compound & space group & system & functional & remark & specific surface energy [J m-2] \\
\hline
Ta2IrPtGaGe & R3m, no. 160 & (0001)-oriented surface & r2SCAN & may be polar & 2.2 \\